First-principles data

Crystal  Symmetry  Case  Method  Zone efficiency of a planar lens at 589 nm [%]
GaNbO4  C2/m  gap: HSE06, wavelength: 589, pitch: 265, height: 471  Meep, on r2SCAN with the gap of HSE06  56.6